DFT results

Ir₇Rh (Fm3̄m, cubic) by r2SCAN → formation energy 0.00 eV/atom
Ba2Sn3O8 (C2/m) by vdW-DF3-opt1 → mean electron effective mass 0.36 m_e